Calculated properties

full-Heusler Ru2TiSn by r2SCAN meta-GGA -> shear modulus μ 123 GPa, E 312 GPa, Poisson's ratio 0.27, density ρ 10 g/cm³, modulus of hydrostatic compression 225 GPa, universal anisotropic index 0.00
Ca3PuN4 [C2/m] by r2SCAN meta-GGA -> width of the fully spin-polarized energy window below the VBM 0.59 eV, E_CBM(opposite spin) − E_CBM 0.29 eV
FeGaIrO6 [P-31c], 193Ir Mössbauer spectrum by r2SCAN meta-GGA -> δ(Ir) relative to metallic Ir 0.74 mm/s
AuScO3 [Cmmm] by HSE06 hybrid DFT -> computed bandgap 2.20 eV